Formula; Space group; Case; Method; Remark; M_tot per cell [Bohr magnetons]
ordered Sc0.25Al0.75N; #156; Cd_Al (site 1 of 3), 1/12 substitution; GGA-PBEsol; doubtful; 1